Calculations on ZrTiSi [Pnma] (on the lattice of ZrNiSi) with SOGGA yield a density of electronic states g(E) within roughly 0.4 eV on either side of the Fermi level of 0.848 states/eV per atom. With r²SCAN, we obtain for TiVCr [No. 74] a density of electronic states g(E) within roughly 0.2 eV on either side of the Fermi level of 0.906 states/eV per atom, a Voigt–Reuss–Hill shear modulus of 57.12 GPa, a Young's modulus E in the Hill approximation of 154.3 GPa, a Poisson's ratio (Voigt–Reuss–Hill average) of 0.350, a polycrystalline P-wave velocity of 6.452 km s⁻¹ and a transverse acoustic velocity v_T in polycrystalline form of 3.097 km s⁻¹. Calculations on C7H5BrO2 [P21] with MS-PBEl (remark: doubtful: it includes the strain energy of another functional's geometry) yield a formation energy from the elements of -0.20 eV/atom. Calculations on SnPtTe4 [No. 74] with SCAN yield a formation energy from the elements of -0.28 eV/atom. Calculations on SnSeO5 [No. 15] (pressure: 1.5 GPa) with HSE yield a theoretical lowest direct band-gap energy E_dir of 3.736 eV and a median photon energy of the optical transitions of 10.98 eV. With rev-vdW-DF2, we obtain for TiMo3Se2Te6 [No. 156] (-1.5% equibiaxial strain in (0001), other strain components zero) a density of electronic states g(E) within roughly 0.4 eV on either side of the Fermi level of 0.376 states/eV per atom, an E_strained − E_unstrained of 5.526 meV/atom and an average of the two in-plane principal stresses (tension taken as positive) of -2.344 GPa. Calculations on In5Ga3Sb4As4 [No. 160] with PET-MAD-S 1.6 (machine-learned potential) yield an incompressibility of 50 GPa. With PBEsol+DMFT, we obtain for Fe2Mn [No. 12] (+1.5% uniaxial strain parallel to [010]) a theoretical electronic band gap of 0.00 eV.